Within rev-vdW-DF2, CO adsorbed on bare Au(111) (coverage 0.86 per nm², intact) (remark: the same calculation in r2SCAN+rVV10 missed its lab check; the real surface's reconstruction is left out) is found to have an electronic adsorption energy ΔE_ads, exothermic negative of -0.43 eV.
Within RPBE on r²SCAN geometries, an Mg atom dissolved interstitially in amorphous TaN (largest-void insertion with ionic relaxation, mean of the per-site values) (remark: the same calculation in r2SCAN missed its lab check; a learned potential made the glass; an estimate, as the glass settled further at some sites; some hops end in hardly any well; single hops understate the barrier to diffusion) is found to have an E_sol at the saddle point of the easiest hop, referenced to bulk Mg of 2.14 eV.
Within DD-RSH-CAM, C_i in ordered Mg0.75Cd0.25Te (No. 215) (atomically ordered alloy) is found to have a minimum C–Te interatomic distance in charge state +3 of 2.10 Å, a minimum C–Mg interatomic distance in charge state +1 of 2.05 Å, a minimum C–Te interatomic distance in charge state 0 of 2.03 Å, a minimum C–Mg interatomic distance in charge state -1 of 2.14 Å and a minimum C–Mg interatomic distance in charge state -2 of 2.10 Å.
In-doped ZnSe (F-43m, 6.9×10²⁰ cm⁻³, 3.12% of Zn sites substituted) (periodic dopants in charge state q = 0, undoped lattice parameters from r2SCAN, w/o SOC) was studied in LAK on r²SCAN geometries (remark: not checked against measurements; its carriers are neither clearly free nor bound), where its mean energy of the majority-spin In s level in the conduction band (above the valence band edge) equals 2.43 eV, its bottom of the majority-spin In s level in the conduction band (above the valence band edge) equals 2.12 eV, its top of the majority-spin In s level in the conduction band (above the valence band edge) equals 2.49 eV, its filling of the majority-spin In s level in the conduction band equals 96 % and its share on In of the majority-spin In s level in the conduction band equals 38 %.
Within rev-vdW-DF2, an isolated Cl adatom on single-layer hexagonal BN (remark: the same calculation in r2SCAN+rVV10 missed its lab check on barriers) is found to have an Ea for hopping along the fast-diffusion direction of 0.205 eV.
Within HSE06+D3(BJ)//r²SCAN+rVV10, an isolated Y atom adsorbed on the basal plane of single-layer 1T-SnS2 (remark: the same calculation in r2SCAN+rVV10 missed its lab check on metal adatoms; the program warned about an electronic state; may depend on the cell and k-mesh) is found to have an atomic adsorption energy with respect to the isolated atom (negative means binding) of -6.035 eV.
a short-circuited Mo(110)/wurtzite Al0.67Sc0.33N(0001)/Mo(110) capacitor (8 cation planes thick, ordered alloy with zigzag chains of the rarer cation, bcc Mo strained to fit the film, single domain, with Si in place of all the outermost cations at its top interface, polarized away from the top interface) was studied in RPBE on r²SCAN+rVV10 geometries (remark: not checked against measurements; an interface reacted), where its change in electron barrier height at the top interface relative to the stoichiometric interface equals -0.24 eV.
An O atom (bonded to 4 In; 2.79 Å from the defect) at an O vacancy holding one H (charge -1; as H on metal; the missing O was bonded to 4 In; nearest metals In at 2.0 Å, In at 2.2 Å, In at 2.3 Å, In at 2.4 Å and Zn at 3.3 Å) in amorphous In-Zn oxide (In:Zn = 5:1) was studied in r2SCAN (remark: such values missed their lab check; a learned potential made the glass; it may ionize in a larger cell; metals trap two of the electrons, and in HSE06 such forms are almost never as stable as charge +1), where its ¹⁷O quadrupole coupling constant (C_Q) equals 2.37 MHz and its asymmetry parameter of the nuclear quadrupole interaction equals 0.71.
Within rev-vdW-DF2, an ordered monolayer of the sulfonic acid C8H18O3S (R-SO3H → RSO3* + H*, R = octyl, H* on a surface anion) on unfunctionalized GaN(10-10) (1-molecule cell, 3.04 molecules/nm²) is found to have a tail gauche bond count of 0 per cell, a mean molecule–substrate bond count of 2 per molecule and a mean O_ads–Ga_surf bond length of 2.00 Å.
Within PBEsol, O interstitial at the 60° 1/2⟨110⟩ dislocation in Ir (No. 225) (b = 1/2⟨110⟩, ξ ∥ ⟨110⟩, (111) glide plane, defect repeated periodically every 8.1 Å along the line) is found to have a separation between the most favourable binding site and the centre of the dislocation core of 4.7 Å.
the gas-phase abstraction Ir(cod)Cp + CH3 → Ir(cyclo[CH2CH2CHCHCH2CHCHCH])Cp + CH4 (cod: 1,5-cyclooctadiene) was studied in ωB97X-D3(BJ), where its activation entropy at 298 K and 1 bar relative to the separated reactants on the doublet surface equals -137.5 J/(mol K) and its ZPE(TS) − ΣZPE(isolated reactants) for the doublet path equals -3.3 kJ mol⁻¹.
Within r²SCAN molecular dynamics, the recoil ejection of Al from the surface of AlN(10-10) with one OH on each top Al and one H on each top N (single trajectory, Al bonded to 4 N atoms of the slab and 3.09 Å lower than the highest atom, given 24.74 eV of kinetic energy along the outward normal, 0.93 nm² supercell, T = 0 K) is found to have an increase in potential energy at t = 97.39 fs of 17.83 eV and an increase in potential energy at t = 113.34 fs of 16.62 eV.